α-cristobalite SiO₂(101) with a single-silanol density of 4.9 nm⁻², reaction O-H* + SiCl4 + MeNH2 → O-SiCl3* + MeNH2·HCl (first ligand exchange), 1.63 nm² supercell by rev-vdW-DF2//r²SCAN+rVV10 (remark: not checked against measurements) -> co-adsorption energy of both molecules before reaction (negative if bound) -1.30 eV, reaction energy (from the separated reactants to the separated products) -0.82 eV, reaction energy (from the separated reactants to the separated products, at the best site found) -1.04 eV, reaction energy (from the separated reactants to the adsorbed products, before desorption) -2.33 eV, desorption energy of the gaseous product 1.51 eV
β-Si3N4(0001) with 6.0 Cl and 6.0 NH per nm², etch step (*N)2(*NH)SiCl + HF(g) + H2O(g) → (*N)2SiClF + *NH2 + H2O(g) (HF breaking the Si-N back bond (to *NH), with H2O as the proton's relay), 1.50 nm² cell by r²SCAN+rVV10 (remark: not checked against measurements) -> co-adsorption energy of both molecules before reaction (negative if bound) -0.75 eV